Computed values

[PBEsol + Landauer transport] Co-for-Ni substitution at the (111) twin boundary of MnP-structure NiSi, areal solute density 2.63 atoms/nm² (remark: the same calculation in r2SCAN missed its lab check on pure metals' clean boundaries; the solute hardly binds there; the solute's site lies off the boundary plane; may not be converged): ΔγGB (specific resistance change from the clean GB) = 0.1 fΩ m², specific resistance (resistance × area) = 1.57 fΩ m², 1 − T̄ (T̄ = mean electron transmission probability) = 49.4 %, specific Landauer conductance (per unit area) = 0.3142 ×10¹⁵ S/m²
[r2SCAN+rVV10] pristine Ir(111) slab, band of the antisymmetric Si-F stretch of F bonded to Si (the higher in wavenumber of 2 such; one mode per cell) at the reacting site before the step F* + SiF3* → SiF4 (earlier: SiF4 dissociates at its bond to F), slab model with a cell area of 1.0 nm²: avg. bond length (stretching bonds) = 1.584 Å, Cartesian IFC between the bonded atoms in the bond direction = 30.6 eV/Å²
[LAK on r2SCAN geometries] amorphous indium-gallium oxide (1:5 In:Ga), O atom (bonded to 1 In and 2 Ga; 3.66 Å from the defect) at interstitial H (charge -1; as a hydroxyl; nearest metals Ga at 2.2 Å, Ga at 2.4 Å, In at 2.7 Å, In at 3.0 Å and Ga at 3.2 Å) (remark: such values missed their lab check; a learned potential made the glass; metals trap two of the electrons, and in HSE06 such forms are almost never as stable as charge +1; includes a lasting rearrangement of the glass): ¹⁷O quadrupole coupling constant (C_Q) = 4.47 MHz
[PBE0-D3(BJ)/SMD//B3LYP-D4] oxalic-acid-induced cleavage of the Zn-O bond in the Zn(OH)(H₂O)₂-OSn(OH)₃ cluster model of an In, Ga, Zn or Sn oxide (e.g. IGZO or ITO), in aqueous solution, 3 extra explicit H2O, [etchant] = 1 M, incoming ligand coordinates to the metal first (remark: this method missed its lab check; the change with temperature is unreliable; the metal has fewer neighbors than in many solids, so may react far more easily than its film; the metal may hold too few waters; ωB97M-V's barriers on metals are below measured ones; forms with a further bridge, which can be much lower, were left out): log₁₀(k_TST/s⁻¹) per bond (80 °C, [etchant] = 1 M) = 10.8